{"formula": "Lu2Ni2Al", "sg": "Immm", "case": "(110) top surface, current along [1-11], single crystal with fully diffuse surfaces", "xc": "r2SCAN + a Boltzmann size-effect model", "remark": "not checked against measurements; its bulk resistivity comes from a calculation that missed its lab check", "resistivity of a 5 nm wide square wire at 295 K [uOhm cm]": 60.2, "resistivity of a 10 nm wide square wire at 295 K [uOhm cm]": 42.8, "resistivity of a 20 nm wide square wire at 295 K [uOhm cm]": 34.1}
{"formula": "Co1 Si2 Y1", "sg": "Cmcm, no. 63", "case": "(101) surface orientation, [10-1] transport direction, no grain boundaries, purely diffuse surface scattering", "xc": "r2SCAN + a Boltzmann size-effect model", "remark": "not checked against measurements; its bulk resistivity comes from a calculation that missed its lab check", "resistivity of a 5 nm wide square wire at 295 K [uOhm cm]": 33.1, "resistivity of a 10 nm wide square wire at 295 K [uOhm cm]": 25.2, "resistivity of a 20 nm wide square wire at 295 K [uOhm cm]": 21.4}